At the DFT (r2SCAN) level, PtMnAs (F$\bar{4}$3m) shows a shear elastic modulus of 21 GPa and a Young's modulus (Y) of 60 GPa.